First-principles data

Calculations on ZrHfMg$_2$N$_4$ (P2/m) (biaxial ε$_∥$ = +2%, (001) plane) with hybrid DFT (HSE06) (remark: doubtful) yield an elastic strain energy of 12.85 meV per atom.